Relaxed structures from a DFT study of a Ga vacancy near the interface of pseudomorphic Al0.5Ga0.5N on GaN(0001)

They can include metastable forms and reference structures, such as a clean host or a free molecule. Learned potentials proposed many of the starting structures, and made any amorphous part.

A periodic cell (Al80Ga239N320, charge -2, net moment 1 μB), relaxed in HSE06:
639
Lattice="12.7344 11.0283 0 -12.7344 11.0283 0 0 0 25.6158" pbc="T T T"
N 0 1.84 0.728
N -4.778 4.592 0.685
N -1.591 4.596 0.729
N 1.586 4.596 0.681
N 4.773 4.601 0.727
N -6.369 7.346 0.685
N -3.181 7.35 0.731
N -0.003 7.352 0.684
N 3.184 7.356 0.727
N 6.365 7.354 0.682
N -11.142 10.11 0.726
N -7.962 10.101 0.682
N -4.772 10.102 0.736
N -1.593 10.107 0.687
N 1.594 10.111 0.73
N 4.773 10.11 0.684
N 7.961 10.112 0.729
N 11.141 10.11 0.684
N -9.559 12.868 0.679
N -6.363 12.868 0.685
N -3.176 12.869 0.693
N 0.006 12.868 0.732
N 3.183 12.865 0.686
N 6.369 12.868 0.73
N 9.547 12.866 0.685
N -4.77 15.629 0.687
N -1.585 15.628 0.731
N 1.591 15.621 0.686
N 4.777 15.622 0.73
N -3.179 18.386 0.729
N -0.001 18.381 0.685
N 3.185 18.379 0.729
Ga -3.188 3.673 1.333
Ga 0.006 3.679 1.343
Ga 3.179 3.673 1.323
Ga -4.781 6.43 1.333
Ga -1.587 6.435 1.347
Ga 1.588 6.43 1.329
Ga 4.78 6.434 1.341
Ga -9.545 9.195 1.341
Ga -6.374 9.187 1.329
Ga -3.179 9.193 1.348
Ga -0.005 9.187 1.333
Ga 3.188 9.192 1.345
Ga 6.362 9.187 1.331
Ga 9.556 9.195 1.346
Ga -1.596 11.945 1.335
Ga 4.771 11.944 1.334
Ga 11.139 11.946 1.332
Ga -11.135 11.952 1.34
Ga -7.954 11.951 1.299
Ga -4.781 11.956 1.32
Ga 1.597 11.95 1.349
Ga 7.964 11.95 1.347
Ga -6.363 14.697 1.316
Ga -3.188 14.704 1.331
Ga 0.005 14.708 1.348
Ga 3.179 14.701 1.335
Ga 6.372 14.707 1.348
Ga -4.78 17.46 1.33
Ga -1.587 17.466 1.346
Ga 1.587 17.459 1.333
Ga 4.78 17.464 1.346
Ga -0.003 20.218 1.331
N -3.186 3.675 3.297
N 0.001 3.678 3.303
N 3.18 3.676 3.291
N -4.778 6.431 3.298
N -1.59 6.434 3.305
N 1.589 6.433 3.295
N 4.777 6.437 3.302
N -9.551 9.19 3.302
N -6.37 9.187 3.295
N -3.18 9.19 3.307
N -0.001 9.189 3.297
N 3.185 9.192 3.304
N 6.365 9.191 3.296
N 9.552 9.193 3.305
N -11.142 11.948 3.301
N -7.96 11.947 3.279
N -4.774 11.949 3.291
N -1.591 11.945 3.299
N 1.594 11.948 3.307
N 4.773 11.947 3.298
N 7.96 11.949 3.306
N 11.14 11.947 3.296
N -6.365 14.705 3.289
N -3.184 14.705 3.297
N 0.003 14.706 3.307
N 3.182 14.703 3.298
N 6.369 14.705 3.306
N -4.777 17.463 3.295
N -1.59 17.464 3.305
N 1.589 17.46 3.297
N 4.777 17.461 3.305
N -0.003 20.218 3.296
Ga 0 1.838 3.927
Ga -4.775 4.596 3.934
Ga -1.592 4.594 3.929
Ga 1.594 4.595 3.929
Ga 4.777 4.593 3.917
Ga -6.367 7.354 3.932
Ga -3.185 7.352 3.93
Ga 0.001 7.352 3.932
Ga 3.183 7.351 3.927
Ga 6.367 7.353 3.93
Ga -11.143 10.11 3.926
Ga -7.958 10.114 3.922
Ga -4.778 10.112 3.92
Ga -1.591 10.109 3.933
Ga 1.591 10.108 3.93
Ga 4.776 10.11 3.933
Ga 7.958 10.109 3.93
Ga 11.143 10.111 3.932
Ga -9.547 12.866 3.92
Ga -6.369 12.866 3.913
Ga -3.186 12.866 3.924
Ga -0.001 12.866 3.931
Ga 3.184 12.867 3.935
Ga 6.366 12.866 3.932
Ga 9.552 12.867 3.934
Ga -4.778 15.623 3.923
Ga -1.594 15.623 3.929
Ga 1.592 15.625 3.934
Ga 4.774 15.623 3.931
Ga -3.185 18.38 3.928
Ga 0.001 18.382 3.932
Ga 3.182 18.381 3.928
N -0.002 1.838 5.888
N -4.776 4.595 5.894
N -1.594 4.595 5.89
N 1.59 4.596 5.889
N 4.774 4.595 5.882
N -6.368 7.351 5.892
N -3.185 7.351 5.891
N -0.001 7.352 5.892
N 3.182 7.353 5.889
N 6.367 7.354 5.89
N -11.144 10.109 5.887
N -7.96 10.11 5.885
N -4.776 10.109 5.884
N -1.592 10.109 5.893
N 1.591 10.109 5.891
N 4.775 10.11 5.893
N 7.958 10.11 5.891
N 11.142 10.11 5.892
N -9.551 12.866 5.883
N -6.368 12.866 5.879
N -3.184 12.866 5.887
N 0 12.866 5.892
N 3.183 12.866 5.894
N 6.366 12.866 5.893
N 9.55 12.866 5.893
N -4.776 15.624 5.885
N -1.592 15.624 5.89
N 1.592 15.624 5.893
N 4.774 15.622 5.892
N -3.184 18.381 5.889
N 0 18.381 5.892
N 3.182 18.38 5.889
Ga -3.184 3.676 6.525
Ga -0.001 3.676 6.522
Ga 3.184 3.676 6.516
Ga -4.776 6.434 6.524
Ga -1.593 6.433 6.524
Ga 1.592 6.433 6.523
Ga 4.774 6.431 6.519
Ga -9.551 9.191 6.519
Ga -6.368 9.192 6.518
Ga -3.186 9.191 6.521
Ga -0.001 9.19 6.525
Ga 3.182 9.189 6.525
Ga 6.367 9.19 6.524
Ga 9.55 9.19 6.524
Ga -11.142 11.948 6.519
Ga -7.959 11.948 6.515
Ga -4.778 11.948 6.516
Ga -1.594 11.948 6.522
Ga 1.59 11.947 6.526
Ga 4.775 11.947 6.527
Ga 7.958 11.947 6.526
Ga 11.143 11.948 6.524
Ga -6.369 14.703 6.515
Ga -3.186 14.704 6.519
Ga -0.002 14.704 6.524
Ga 3.183 14.705 6.526
Ga 6.366 14.704 6.526
Ga -4.776 17.461 6.52
Ga -1.593 17.462 6.523
Ga 1.591 17.462 6.524
Ga 4.774 17.462 6.524
Ga 0 20.219 6.523
N -3.185 3.676 8.483
N -0.002 3.676 8.481
N 3.182 3.676 8.474
N -4.776 6.432 8.481
N -1.593 6.433 8.484
N 1.59 6.434 8.479
N 4.773 6.433 8.479
N -9.553 9.19 8.479
N -6.368 9.19 8.476
N -3.186 9.19 8.482
N -0.001 9.19 8.482
N 3.182 9.19 8.484
N 6.366 9.191 8.481
N 9.549 9.191 8.484
N -11.145 11.947 8.478
N -7.96 11.947 8.472
N -4.777 11.947 8.476
N -1.593 11.947 8.479
N 1.59 11.947 8.485
N 4.774 11.947 8.484
N 7.957 11.947 8.486
N 11.141 11.947 8.481
N -6.369 14.704 8.475
N -3.185 14.705 8.476
N -0.001 14.704 8.483
N 3.182 14.704 8.483
N 6.365 14.704 8.486
N -4.776 17.462 8.477
N -1.593 17.462 8.482
N 1.59 17.461 8.481
N 4.773 17.46 8.483
N -0.002 20.219 8.48
Ga -0.002 1.837 9.117
Ga -4.776 4.596 9.118
Ga -1.594 4.594 9.12
Ga 1.592 4.595 9.113
Ga 4.773 4.594 9.113
Ga -6.368 7.354 9.114
Ga -3.186 7.352 9.118
Ga 0 7.352 9.117
Ga 3.181 7.35 9.118
Ga 6.367 7.352 9.114
Ga -11.145 10.109 9.116
Ga -7.96 10.111 9.111
Ga -4.779 10.11 9.115
Ga -1.593 10.11 9.115
Ga 1.589 10.108 9.121
Ga 4.775 10.109 9.118
Ga 7.956 10.108 9.121
Ga 11.143 10.11 9.117
Ga -9.551 12.867 9.11
Ga -6.371 12.866 9.112
Ga -3.186 12.867 9.112
Ga -0.003 12.866 9.119
Ga 3.183 12.866 9.119
Ga 6.365 12.865 9.122
Ga 9.551 12.866 9.118
Ga -4.777 15.624 9.111
Ga -1.595 15.623 9.116
Ga 1.591 15.624 9.117
Ga 4.773 15.623 9.12
Ga -3.187 18.379 9.118
Ga -0.001 18.382 9.117
Ga 3.181 18.381 9.118
N -0.005 1.837 11.075
N -4.775 4.596 11.073
N -1.597 4.593 11.078
N 1.591 4.597 11.066
N 4.77 4.594 11.068
N -3.188 7.35 11.076
N -6.367 7.352 11.068
N 0 7.353 11.072
N 3.179 7.351 11.075
N 6.367 7.354 11.067
N -11.148 10.108 11.072
N -7.96 10.11 11.063
N -4.78 10.108 11.072
N -1.591 10.11 11.069
N 1.587 10.107 11.079
N 4.776 10.109 11.074
N 7.954 10.107 11.079
N 11.143 10.11 11.072
N -9.551 12.867 11.062
N -6.372 12.865 11.066
N -3.184 12.867 11.066
N -0.004 12.865 11.077
N 3.184 12.867 11.074
N 6.363 12.864 11.08
N 9.551 12.867 11.073
N -4.776 15.625 11.064
N -1.595 15.623 11.073
N 1.592 15.624 11.073
N 4.771 15.621 11.079
N -3.187 18.379 11.075
N 0 18.382 11.072
N 3.179 18.379 11.075
Ga -3.187 3.674 11.72
Ga 0.002 3.677 11.707
Ga 3.18 3.674 11.714
Ga -4.78 6.433 11.719
Ga -1.592 6.434 11.709
Ga 1.588 6.43 11.719
Ga 4.776 6.432 11.706
Ga -9.551 9.193 11.705
Ga -6.373 9.19 11.713
Ga -3.185 9.192 11.705
Ga -0.005 9.188 11.72
Ga 3.183 9.189 11.71
Ga 6.363 9.185 11.721
Ga 9.552 9.19 11.71
Ga -11.141 11.949 11.706
Ga -7.963 11.947 11.715
Ga -1.598 11.946 11.716
Ga 1.591 11.948 11.709
Ga 4.771 11.944 11.721
Ga 7.96 11.947 11.71
Ga 11.14 11.946 11.72
Ga -4.779 11.95 11.706
Ga -6.369 14.704 11.704
Ga -3.188 14.704 11.711
Ga -0.002 14.706 11.708
Ga 3.179 14.703 11.72
Ga 6.367 14.705 11.709
Ga -4.78 17.459 11.716
Ga -1.592 17.463 11.708
Ga 1.588 17.461 11.72
Ga 4.775 17.464 11.707
Ga -0.002 20.218 11.72
N -6.339 14.722 13.646
N -3.216 3.658 13.684
N 0.028 3.694 13.657
N 3.148 3.659 13.668
N -4.808 6.415 13.683
N 1.559 6.416 13.682
N -1.564 6.451 13.66
N 4.805 6.453 13.652
N -9.524 9.208 13.652
N -6.4 9.17 13.671
N -3.154 9.207 13.655
N -0.034 9.173 13.685
N 3.212 9.207 13.661
N 6.335 9.171 13.685
N 9.581 9.208 13.661
N -7.993 11.93 13.669
N -1.623 11.929 13.678
N 4.743 11.928 13.686
N 11.11 11.93 13.683
N -11.115 11.964 13.652
N -4.749 11.967 13.654
N 1.62 11.964 13.661
N 7.988 11.964 13.662
N -3.212 14.688 13.669
N 0.029 14.722 13.659
N 3.151 14.686 13.684
N 6.396 14.721 13.661
N -4.807 17.446 13.675
N 1.56 17.444 13.683
N -1.562 17.48 13.659
N 4.804 17.478 13.658
N -0.031 20.202 13.683
Ga 0.006 1.839 14.286
Al -4.778 4.595 14.27
Ga -1.589 4.596 14.284
Al 1.592 4.592 14.271
Ga 4.775 4.593 14.284
Ga 3.188 7.349 14.287
Al 6.364 7.345 14.274
Al -6.372 7.354 14.269
Ga -3.184 7.356 14.283
Al -0.002 7.351 14.271
Ga -11.137 10.115 14.288
Al -7.963 10.113 14.271
Ga -4.78 10.11 14.273
Al -1.598 10.11 14.27
Ga 1.592 10.109 14.284
Al 4.772 10.105 14.272
Ga 7.96 10.107 14.286
Al 11.141 10.109 14.271
Al -9.552 12.867 14.271
Ga -6.378 12.873 14.295
Al -3.188 12.87 14.258
Ga -0.002 12.868 14.283
Al 3.18 12.864 14.27
Ga 6.368 12.866 14.284
Al 9.549 12.864 14.27
Al -4.78 15.62 14.264
Ga -1.594 15.625 14.284
Al 1.587 15.623 14.27
Ga 4.775 15.626 14.283
Ga -3.186 18.379 14.288
Al -0.003 18.381 14.271
Ga 3.184 18.387 14.285
N -7.99 10.078 16.144
N -9.593 12.857 16.144
N -3.214 12.855 16.145
N -4.794 15.607 16.138
N 0.024 1.857 16.236
N -4.811 4.575 16.164
N -1.568 4.613 16.239
N 1.552 4.58 16.16
N 4.79 4.613 16.215
N -6.402 7.329 16.161
N -0.037 7.336 16.164
N 6.334 7.328 16.166
N -3.159 7.37 16.238
N 3.21 7.369 16.238
N -11.112 10.129 16.24
N -4.753 10.122 16.22
N -1.631 10.094 16.165
N 1.616 10.126 16.239
N 4.741 10.088 16.165
N 7.986 10.125 16.24
N 11.111 10.093 16.163
N 3.149 12.846 16.164
N 9.515 12.848 16.163
N -6.346 12.887 16.234
N 0.026 12.883 16.238
N 6.393 12.881 16.239
N -1.561 15.643 16.237
N 1.558 15.603 16.163
N 4.802 15.637 16.238
N -3.154 18.399 16.238
N -0.032 18.364 16.163
N 3.21 18.393 16.235
Ga -3.194 3.67 16.811
Al 0.007 3.681 16.807
Ga 3.181 3.664 16.817
Ga -4.79 6.43 16.811
Al -1.59 6.438 16.806
Ga 1.583 6.424 16.813
Al 4.781 6.419 16.824
Al -9.536 9.2 16.817
Ga -6.39 9.193 16.809
Al -3.191 9.199 16.808
Ga -0.017 9.186 16.812
Al 3.186 9.188 16.809
Ga 6.357 9.173 16.814
Al 9.558 9.192 16.808
Ga -1.613 11.949 16.812
Al 1.593 11.95 16.806
Ga 4.764 11.937 16.811
Al 7.963 11.948 16.806
Ga 11.136 11.944 16.812
Al -11.125 11.959 16.818
Al -4.791 11.963 16.757
Ga -3.205 14.704 16.812
Al 0.001 14.709 16.806
Ga 3.171 14.698 16.81
Al 6.37 14.706 16.805
Ga -4.787 17.437 16.829
Al -1.588 17.468 16.807
Ga 1.582 17.458 16.812
Al 4.777 17.465 16.806
Ga -0.004 20.218 16.815
Ga -7.971 11.947 16.887
Al -6.362 14.713 16.857
N -4.514 11.838 18.618
N -6.31 14.922 18.64
N 0.025 3.704 18.7
N -1.563 6.454 18.699
N 4.787 6.479 18.707
N -9.541 9.155 18.704
N -3.156 9.203 18.701
N 3.208 9.22 18.701
N 9.591 9.227 18.699
N -8.174 11.811 18.724
N -11.159 11.975 18.704
N 1.626 11.969 18.699
N 7.987 11.969 18.699
N 0.034 14.723 18.7
N 6.399 14.72 18.699
N -1.551 17.489 18.7
N 4.806 17.468 18.699
N -3.22 3.659 18.769
N 3.142 3.66 18.765
N -4.811 6.411 18.769
N 1.551 6.42 18.769
N -6.409 9.155 18.764
N -0.04 9.176 18.77
N 6.334 9.177 18.771
N -1.613 11.936 18.771
N 4.742 11.929 18.769
N 11.096 11.935 18.769
N -3.203 14.702 18.769
N 3.15 14.682 18.769
N 1.552 17.427 18.769
N -4.775 17.486 18.779
N -0.034 20.202 18.77
Ga -0.002 1.848 19.341
Al -4.784 4.591 19.338
Ga -1.583 4.601 19.338
Al 1.596 4.587 19.336
Ga 4.829 4.553 19.328
Al -6.383 7.346 19.338
Al -0.009 7.349 19.337
Al 6.359 7.336 19.332
Ga -3.18 7.355 19.339
Ga 3.191 7.355 19.338
Ga -11.121 10.125 19.329
Al -7.991 10.124 19.329
Al -1.609 10.111 19.34
Ga 1.594 10.115 19.338
Al 4.766 10.102 19.336
Ga 7.966 10.111 19.337
Al 11.141 10.114 19.337
Al -9.536 12.841 19.325
Ga 0.013 12.875 19.341
Al 3.177 12.861 19.337
Ga 6.373 12.869 19.338
Al 9.539 12.864 19.337
Al -4.81 15.624 19.336
Ga -1.586 15.639 19.34
Al 1.581 15.615 19.338
Ga 4.782 15.624 19.339
Ga -3.168 18.401 19.342
Al -0.003 18.381 19.337
Ga 3.182 18.37 19.343
Ga -4.804 10.084 19.369
Al -3.16 12.907 19.371
N -4.813 4.573 21.231
N 1.552 4.578 21.231
N -6.404 7.325 21.233
N -0.039 7.334 21.232
N 6.332 7.335 21.232
N -8 10.068 21.232
N -1.629 10.09 21.234
N 4.738 10.09 21.231
N 11.108 10.095 21.232
N -9.598 12.848 21.23
N 3.149 12.845 21.231
N 9.511 12.848 21.232
N -3.206 12.852 21.247
N -4.797 15.618 21.24
N 1.557 15.599 21.233
N -0.032 18.361 21.232
N 0.021 1.859 21.305
N -1.565 4.614 21.301
N 4.801 4.617 21.304
N -3.154 7.366 21.302
N 3.208 7.375 21.304
N -11.114 10.126 21.299
N -4.745 10.115 21.311
N 1.619 10.129 21.301
N 7.989 10.129 21.301
N 0.034 12.884 21.303
N 6.396 12.883 21.301
N -1.556 15.645 21.305
N 4.805 15.636 21.302
N -3.144 18.409 21.307
N 3.21 18.386 21.307
N -6.317 12.877 21.534
Ga -7.926 11.964 21.796
Al -6.359 14.67 21.838
Ga -3.194 3.671 21.866
Al 0.008 3.68 21.866
Ga 3.187 3.662 21.852
Ga -4.789 6.429 21.866
Al -1.588 6.436 21.868
Ga 1.583 6.424 21.862
Al 4.78 6.425 21.858
Al -9.543 9.195 21.863
Ga -6.39 9.193 21.868
Al -3.183 9.193 21.872
Ga -0.014 9.185 21.866
Al 3.186 9.191 21.867
Ga 6.357 9.179 21.862
Al 9.559 9.197 21.868
Ga -1.605 11.944 21.873
Ga 4.765 11.939 21.866
Al 7.963 11.95 21.868
Ga 11.134 11.945 21.866
Al -11.129 11.955 21.86
Al -4.795 11.964 21.876
Al 1.596 11.951 21.869
Ga -3.205 14.706 21.872
Al 0.002 14.708 21.87
Ga 3.172 14.697 21.867
Al 6.371 14.706 21.868
Ga -4.784 17.453 21.862
Al -1.586 17.468 21.869
Ga 1.581 17.454 21.868
Al 4.779 17.464 21.869
Ga -0.005 20.218 21.861
N -3.219 3.657 23.828
N 0.033 3.698 23.765
N 3.147 3.659 23.825
N -4.809 6.411 23.828
N 1.556 6.416 23.827
N -1.556 6.451 23.765
N 4.807 6.465 23.762
N -9.522 9.201 23.765
N -6.4 9.166 23.832
N -3.141 9.201 23.769
N -0.032 9.17 23.828
N 3.217 9.216 23.765
N 6.333 9.176 23.826
N 9.587 9.217 23.766
N -8.02 11.91 23.829
N -4.695 11.942 23.796
N -1.611 11.926 23.834
N 4.742 11.929 23.828
N 11.105 11.93 23.829
N -11.118 11.967 23.763
N 1.631 11.969 23.766
N 7.993 11.97 23.765
N -3.212 14.687 23.837
N 0.037 14.724 23.768
N 3.15 14.684 23.829
N 6.402 14.724 23.766
N -6.329 14.767 23.779
N 1.556 17.438 23.83
N -4.803 17.456 23.83
N -1.554 17.484 23.767
N 4.811 17.478 23.767
N -0.036 20.199 23.826
Ga -6.363 12.87 24.275
Ga 0.007 1.841 24.385
Al -4.779 4.593 24.399
Ga -1.585 4.597 24.389
Al 1.594 4.591 24.392
Ga 4.784 4.6 24.377
Al -0.002 7.349 24.397
Al -6.371 7.353 24.398
Ga -3.177 7.353 24.39
Ga 3.19 7.355 24.384
Al 6.363 7.35 24.393
Ga -11.136 10.115 24.383
Al -7.967 10.115 24.387
Ga -4.766 10.109 24.393
Al -1.595 10.106 24.4
Ga 1.597 10.113 24.389
Al 4.772 10.107 24.397
Ga 7.964 10.113 24.388
Al 11.141 10.11 24.397
Al -9.549 12.859 24.383
Al -3.18 12.862 24.406
Ga 0.009 12.87 24.392
Al 3.181 12.864 24.4
Ga 6.372 12.869 24.39
Al 9.547 12.865 24.398
Al -4.782 15.629 24.396
Ga -1.588 15.627 24.39
Al 1.587 15.621 24.4
Ga 4.781 15.627 24.39
Ga -3.178 18.388 24.387
Al -0.003 18.38 24.398
Ga 3.187 18.384 24.388
